Computed values

Formula & Symmetry & Functional & Self-trapping energy for holes [eV] & Depth of the in-gap state of the self-trapped hole [eV] \\
\hline
Bi2MgO4 & P4_2/mbc & r²SCAN & 0.48 & 1.66 \\